1. a-Ga-Zn-O (cation ratio Ga:Zn = 1:2), Zn atom (bonded to 4 O at 1.93 to 2.04 Å) (the lower in coupling of 2 such), quenched structure 4, no defects: HSE06 on r2SCAN geometries (remark: such values missed their lab check; a learned potential made the glass) quadrupole coupling C_Q of ⁶⁷Zn -14.9 MHz
2. galena (lead sulphide) (#225), palladium replacing lead: r2SCAN+rVV10 with HSE06 band edges (remark: spin-orbit coupling matters here, and is left out; less sure for a partly filled d or f shell; this method missed its lab check) transition level above valence band (0/-2) 0.30 eV, transition level below conduction band (0/-2) 0.51 eV
3. zinc-blende CdS (F-43m), Pt on Cd's site: r²SCAN Bader charge of the Pt atom (defect charge 0) 0.33 e, Bader charge of the Pt atom (defect charge -1) 0.08 e
4. isolated Co adatom on Cu(111) with 25% Bi in the top layer: r2SCAN+rVV10 (remark: the added element's arrangement is assumed) distance to the nearest Cu atom (at the easiest hop's saddle) 2.24 Å, height above the clean surface's outermost atom (at the easiest hop's saddle) 0.92 Å, Bader charge (at the easiest hop's saddle) 0.23 e, magnitude of its Hirshfeld spin moment (at the easiest hop's saddle) 2.04 μB
5. cristobalite-like germanium diselenide (#122), tellurium replacing selenium, at the chemical-potential limit giving the lowest formation energy, Δμ(Te) = 0 eV, Δμ(Se) = -0.39 eV (elemental references): r2SCAN+rVV10 with HSE06 band edges (remark: not checked against measurements) formation energy with Fermi level at valence band top (charge +1) -0.09 eV, formation energy with Fermi level at valence band top (charge 0) 0.14 eV, formation energy with Fermi level at valence band top (charge -1) 2.38 eV, formation energy with Fermi level at valence band top (charge -2) 4.20 eV, formation energy with Fermi level in mid gap 0.14 eV
6. the reaction SiH2I2* → SiHI2* + H* on Si-terminated IrSi(011) (axes b < a < c) precovered with 4.4 PF3 per nm², 1.57 nm² cell: RPBE//rev-vdW-DF2 (remark: the barrier may be too low, as DFT didn't follow the whole path; the reactant is unbound in this method, so this means little) activation barrier from the adsorbed reactant 2.46 eV
7. gaseous CoH(iPr-amd), name: (N,N'-diisopropylacetamidinato)hydridocobalt: B2GP-PLYP-D3(BJ)//ωB97X-D3(BJ) (remark: not checked against measurements; not a one-electron transition, so may not be a spectrum's first strong band) vertical ionization energy 7.57 eV
8. HfZrO4 (Pc), Ga on Hf's site next to W on Hf's site, an ordered alloy, in its lowest form at each charge: r²SCAN (remark: not checked against measurements) relaxation volume (charge +1, Fermi level at the valence band top) -5.4 Å³, relaxation volume (charge +1, Fermi level at the conduction band bottom) -3.3 Å³, slope of the formation energy with tensile biaxial strain in the (001) plane (charge +1, Fermi level at the valence band top) 57 meV/%, slope of the formation energy with tensile strain under uniaxial stress along [100] (charge +1, Fermi level at the valence band top) -45 meV/%